First-principles data

TiW2Mo4Al (R3m), uniaxially strained by -2% along [0001]; EAM (force field); total energy per atom referenced to zero strain: 5.505 meV/atom; axial stress under uniaxial loading (tensile positive): -5.544 GPa
In4Al3P5As2 (R3m), +3% uniaxial strain along [11-20], other dimensions held; PBEsol; total energy per atom referenced to zero strain: 7.913 meV/atom; axial stress under uniaxial loading (tensile positive): 3.487 GPa
SrRuTeO6 (P312), ε_biax = -0.75% in the (0001) plane; MACE-MPA-0+D3(BJ) (machine-learned potential); total energy per atom referenced to zero strain: 1.133 meV/atom; mean in-plane stress (negative in compression): -1.687 GPa
VPd3 (Pm-3m), +4.5% uniaxial deformation along [001], cell otherwise fixed; PET-OMat-S (machine-learned potential); total energy per atom referenced to zero strain: 21.30 meV/atom; axial stress under uniaxial loading (tensile positive): 9.920 GPa